First-principles data

We ran RPBE on ordered GeS₁.₇₅Se₀.₂₅ (space group R3m) (remark: doubtful: the gap is so narrow that the bands may be crossed or inverted) and found that its computed minimum vertical band gap is 0.174 eV.
When ordered In₀.₂₅Ga₀.₇₅Se₀.₇₅S₀.₂₅ (space group P3m1) is calculated with PET-OMAD-S+D3(BJ) (machine-learned potential), the Hill-averaged shear modulus GH is 21.52 GPa, the VRH Young's modulus is 54.41 GPa, the elastic stiffness coefficient c11 is 91.62 GPa, the elastic stiffness coefficient c12 is 31.24 GPa, the elastic stiffness coefficient c13 is 15.86 GPa and the elastic stiffness coefficient c33 is 53.99 GPa.
We ran PET-MAD-S 1.6 (machine-learned potential) on NaMoO₃ (space group R3̄c) (R3̄c symmetry prior to optimization) and found that its volume is 11.4 Å³/atom.
When ordered Ga₀.₇₅Al₀.₂₅P₀.₅As₀.₅ (space group Cm) (ε_[001] = -1.5%, uniaxial) is calculated with PET-OMat-S+D3(BJ) (machine-learned potential), the strain energy Es is 1.680 meV atom⁻¹ and the σ (uniaxial, tension positive) is -1.687 GPa.
We ran MACE-MPA-0 (machine-learned potential) on rocksalt hafnium carbide (-3% biaxial strain parallel to (110)) (remark: without LO-TO splitting) and found that its ω_max(Γ) is 477 cm⁻¹.
We ran CHGNet 0.3.0 (machine-learned potential) on W₆MoN₇ (space group P6̄m2) (+2% biaxial strain parallel to (112̄0)) and found that its strain energy Es is 9.914 meV atom⁻¹ and its mean in-plane stress (negative in compression) is 7.048 GPa.
When lithium niobite (space group P6₃/mmc) (+1% biaxial strain parallel to (0001)) is calculated with PBE0@PBE, the computed E_gap is 3.02 eV.
When TiTaCo₈Cu₂ (space group R3m) (ε_[0001] = -3%, uniaxial) is calculated with EAM (force field), the strain energy Es is 7.208 meV atom⁻¹ and the σ (uniaxial, tension positive) is -6.163 GPa.